## Ir$_{3}$V$_{2}$Nb (P4/mmm)
DFT-r2SCAN results
ΔE$_{f}$: -0.58 eV per atom

## Zn$_{2}$FeMn (P4mm)
DFT-r2SCAN results
ΔE$_{f}$: -0.01 eV per atom

## AuPdRh$_{2}$Sc$_{4}$ (R-3m)
DFT-r2SCAN results
ΔE$_{f}$: -0.93 eV per atom

## In$_{5}$Zn$_{3}$Sr$_{2}$ (P-4m2)
DFT-r2SCAN results
ΔE$_{f}$: -0.37 eV per atom

## Zn$_{2}$Ni$_{3}$La (P6/mmm)
DFT-r2SCAN results
ΔE$_{f}$: -0.36 eV per atom

## ThPuCl6 (R-3)
r2SCAN+rVV10 results
ΔE$_{f}$: -2.41 eV per atom

## Mn$_{2}$MgNa$_{3}$O$_{6}$ (P1)
r2SCAN+U results
ΔE$_{f}$: -2.17 eV per atom

## W2MoTe2S4 (P-6m2)
r2SCAN+rVV10 results
ΔE$_{f}$: -0.63 eV per atom

## RaP$_{2}$ (P2$_{1}$/c)
r2SCAN+rVV10 results
ΔE$_{f}$: -0.93 eV per atom

## ZnCu$_{6}$Mn (P-6m2)
DFT-r2SCAN results
ΔE$_{f}$: -0.03 eV per atom

## PaYNa$_{2}$Te$_{4}$ (P2/m)
r2SCAN+rVV10 results
ΔE$_{f}$: -1.31 eV per atom

## IrMg$_{23}$La$_{6}$ (Fm-3m)
DFT-r2SCAN results
ΔE$_{f}$: -0.18 eV per atom

## TiSrKF$_{6}$ (Imma)
r2SCAN+U results
ΔE$_{f}$: -3.72 eV per atom

## Ga$_{6}$Co$_{6}$La (Immm)
DFT-r2SCAN results
ΔE$_{f}$: -0.27 eV per atom

## AuTiZr$_{2}$C (P4/mmm)
DFT-r2SCAN results
ΔE$_{f}$: -0.67 eV per atom

## ZrMgLi$_{2}$O$_{4}$ (I-4m2)
DFT-r2SCAN results
ΔE$_{f}$: -2.95 eV per atom

## Sn$_{2}$AlSc$_{2}$ (Immm)
DFT-r2SCAN results
ΔE$_{f}$: -0.46 eV per atom

## C$_{12}$H$_{8}$Cl$_{3}$NO$_{2}$S (P-1)
r2SCAN+rVV10 results
ΔE$_{f}$: -0.16 eV per atom

## PdCu$_{2}$Te$_{2}$Se (C2/m)
DFT-r2SCAN results
ΔE$_{f}$: -0.16 eV per atom

## Au$_{6}$Rb$_{4}$Se$_{3}$S$_{2}$ (P31m)
r2SCAN+rVV10 results
ΔE$_{f}$: -0.68 eV per atom

## Bi$_{5}$InSr$_{2}$ (I4/mmm)
r2SCAN+rVV10 results
ΔE$_{f}$: -0.50 eV per atom

## RhCoW$_{2}$ (P4/mmm)
DFT-r2SCAN results
ΔE$_{f}$: 0.00 eV per atom

## Al$_{2}$ZrY (Pmmm)
DFT-r2SCAN results
ΔE$_{f}$: -0.42 eV per atom

## SnCrRbTe$_{3}$ (P2$_{1}$/m)
r2SCAN+rVV10 results
ΔE$_{f}$: -0.62 eV per atom

## In$_{2}$Zn$_{2}$Mg$_{3}$ (C2/m)
DFT-r2SCAN results
ΔE$_{f}$: -0.05 eV per atom

## SrMgPt (P-62m)
DFT-r2SCAN results
ΔE$_{f}$: -0.77 eV per atom

## Ti$_{2}$CuBa$_{2}$F$_{14}$ (C2/c)
DFT-r2SCAN results
ΔE$_{f}$: -3.58 eV per atom

## Ga$_{3}$PtY$_{3}$Si$_{2}$ (P-62m)
DFT-r2SCAN results
ΔE$_{f}$: -0.86 eV per atom

## SnSc (Pnma)
DFT-r2SCAN results
ΔE$_{f}$: -0.63 eV per atom

## MnAgLiCl$_{6}$ (P-31c)
r2SCAN+U results
ΔE$_{f}$: -1.16 eV per atom

## Mg$_{6}$La$_{5}$Sr (Immm)
DFT-r2SCAN results
ΔE$_{f}$: -0.10 eV per atom

## Ni$_{15}$TaSb$_{4}$ (P4/mmm)
DFT-r2SCAN results
ΔE$_{f}$: -0.13 eV per atom